Simulation summary

HSE06 on r2SCAN geometries predicts that V dopant on the Si lattice site at the Shockley partial with 90° between its line and Burgers vector in Si [Fd3̄m] (Burgers vector 1/6⟨112⟩, line along ⟨110⟩, glide plane (111), core structure: glide set, with the double-period reconstruction, one defect per 15.4 Å of line) (remark: the same calculation in r2SCAN missed its lab check) has a segregation energy to the dislocation with E_F at VBM + 0.09 eV, sign chosen so that positive means attraction of 1.06 eV and a segregation energy to the dislocation with E_F at VBM + 0.97 eV, sign chosen so that positive means attraction of 0.99 eV.
dielectric-dependent r2SCAN hybrid on r2SCAN geometries predicts that C on As's site at the As core of the 30° Shockley partial in GaAs [F-43m] (Burgers vector 1/6⟨112⟩, line along ⟨110⟩, glide plane (111), core structure: glide set, with its core atoms paired along the line, one defect per 16.0 Å of line) (remark: the same calculation in r2SCAN missed its lab check in Si; includes the potential of a charged line, which depends on the cell) has a segregation energy to the dislocation for charge state -1, sign chosen so that positive means attraction of 0.56 eV.
r²SCAN gives B on Si's site at the C core of the basal 30° Shockley partial in SiC [P63mc] (4H polytype, Burgers vector 1/3⟨1-100⟩, line along ⟨11-20⟩, glide plane (0001), core structure: glide set, with its core atoms paired along the line, one defect per 12.3 Å of line) (remark: this method missed its lab check in Si) a segregation energy to the dislocation with E_F at VBM + 0.44 eV, sign chosen so that positive means attraction of 0.30 eV and a segregation energy to the dislocation with E_F at VBM + 1.85 eV, sign chosen so that positive means attraction of 0.28 eV.